We ran r2SCAN+U on orthorhombic MnVF5·2H2O (Imma) and found that its largest sphere-integrated spin magnetic moment is 4.29 μ_B, its mean spin-splitting energy over the uppermost 1 eV of the occupied bands is 0.045 eV, its mean spin splitting ⟨ΔEs⟩ of the empty bands (lowest 1 eV) is 0.007 eV and its total energy of the lowest non-AM ordering minus that of the lowest AM ordering is 0.0 meV per magnetic atom.
When cubic perovskite TlMnF3 is calculated with r2SCAN+U, the largest sphere-integrated spin magnetic moment is 4.26 μ_B. Measurements on it find an ordered moment of 4.9 μB (cubic perovskite, for Mn, 4.2 K, neutron diffraction).
When orthorhombic La2CrO5 (Pnma) is calculated with r2SCAN+U, the largest sphere-integrated spin magnetic moment is 1.57 μ_B and the total energy of the lowest non-AM ordering minus that of the lowest AM ordering is -0.7 meV per magnetic atom.
When hexagonal Mg4MnB10 (P6/mmm) is calculated with DFT (r2SCAN), the largest sphere-integrated spin magnetic moment is 3.12 μ_B.
When orthorhombic NiRh2Ir (Pmmm) is calculated with DFT (r2SCAN), the largest sphere-integrated spin magnetic moment is 0.73 μ_B.
We ran DFT (r2SCAN) on Ta6MoFe (I4/mmm) and found that its largest sphere-integrated spin magnetic moment is 1.64 μ_B.
When orthorhombic Ca2Cu3O5 (Immm) is calculated with r2SCAN+U, the largest sphere-integrated spin magnetic moment is 0.62 μ_B.
When tetragonal Fe2RuSi (P4mm) is calculated with DFT (r2SCAN), the largest sphere-integrated spin magnetic moment is 3.04 μ_B.